First-principles data

We ran HSE12 on δ′-niobium nitride (under uniaxial strain of +1.6% in the [0001] direction) and found that its DOS near EF (about ±0.2 eV) is 0.106 states/eV per atom, its ΔE vs. the undeformed cell is 5.662 meV per atom and its uniaxial stress σ (positive in tension) is 10.66 GPa.
When rhombohedral Li2MoBr6 (R-3) is calculated with DFT-LDA, the DOS near EF (about ±0.2 eV) is 0.592 states/eV per atom, the spin polarisation in the vicinity of the Fermi level is 100 % and the largest local spin magnetic moment μ_spin is 1.621 Bohr magnetons.
When Pt5Au (Cmmm) is calculated with DFT (PBEsol), the DOS near EF (about ±0.2 eV) is 1.396 states/eV per atom.
When hexagonal TaVGe (P-62m) is calculated with HSE12s, the DOS near EF (about ±0.2 eV) is 0.125 states/eV per atom, the spin polarisation in the vicinity of the Fermi level is -14.61 % and the largest local spin magnetic moment μ_spin is 1.871 Bohr magnetons.
When hexagonal Ta2HfB6 (P6/mmm) is calculated with mBEEF, the DOS near EF (about ±0.2 eV) is 0.248 states/eV per atom.
When monoclinic Ag4AuSn (C2) (under uniaxial strain of -1.2% in the [001] direction) is calculated with DFT-LDA, the DOS near EF (about ±0.2 eV) is 0.254 states/eV per atom, the ΔE vs. the undeformed cell is 0.893 meV per atom and the uniaxial stress σ (positive in tension) is -1.298 GPa.
We ran HISS on tetragonal CdFe2SiP (I4mm) and found that its DOS near EF (about ±0.2 eV) is 0.504 states/eV per atom.
We ran MS-B86bl on cubic Hf3Si (Pm-3m) (in the unit cell of Ti3Si) and found that its DOS near EF (about ±0.2 eV) is 0.812 states/eV per atom and its mean magnitude of the group velocity on the Fermi surface is 4.591 10⁵ m/s.
We ran optB86b-vdW on orthorhombic MoWB (Cmcm) (in the unit cell of NbWB) and found that its DOS near EF (about ±0.2 eV) is 0.447 states/eV per atom.
When orthorhombic IrCoSi2 (Pmn21) (in the unit cell of IrPdSi2) is calculated with HISS, the DOS near EF (about ±0.2 eV) is 0.487 states/eV per atom.
We ran DFT-LDA on tetragonal ZrAuGe2 (P4/nmm) and found that its DOS near EF (about ±0.2 eV) is 0.410 states/eV per atom.
We ran hybrid DFT (HSE06) on orthorhombic Pb3Ge5 (Amm2) ((010) in-plane biaxial strain of +0.75%) and found that its DOS near EF (about ±0.2 eV) is 0.131 states/eV per atom, its ΔE vs. the undeformed cell is 0.750 meV per atom and its mean in-plane normal stress in the tension-positive convention is 0.538 GPa.
When tetragonal NbPt4 (I4/m) is calculated with hybrid DFT (HSE06), the DOS near EF (about ±0.2 eV) is 0.706 states/eV per atom, the polycrystalline shear modulus in the Voigt-Reuss-Hill approximation is 94.25 GPa, the E_Hill is 253.5 GPa, the elastic constant C11 is 385.7 GPa, the elastic constant C12 is 202.2 GPa and the elastic constant C13 is 225.3 GPa.
When rhombohedral GaAl4N2As3 (R3m) ((0001) in-plane biaxial strain of +1.5%) is calculated with hybrid DFT (HSE06), the DOS near EF (about ±0.2 eV) is 0.024 states/eV per atom, the ΔE vs. the undeformed cell is 4.687 meV per atom and the mean in-plane normal stress in the tension-positive convention is 2.803 GPa.
We ran vdW-DF3-opt2 on HfPt2Se5Te (P3m1) (-2.4% biaxial strain in the (0001) plane, other dimensions held) and found that its DOS near EF (about ±0.2 eV) is 0.218 states/eV per atom, its ΔE vs. the undeformed cell is 15.91 meV per atom and its mean in-plane normal stress in the tension-positive convention is -4.539 GPa.
When tetragonal LaAg4 (I4/mmm) is calculated with DFT (PBEsol), the DOS near EF (about ±0.2 eV) is 0.424 states/eV per atom, the unscreened plasma energy averaged over polarisation directions is 4.864 eV, the intraband plasma frequency ωp (E ∥ ab) is 5.080 eV, the c-axis Drude plasma frequency is 4.401 eV, the orientation-averaged ρλ product is 14.92 10⁻¹⁶ Ω m² and the in-plane ρ0 × λ (⊥ c) is 13.74 10⁻¹⁶ Ω m².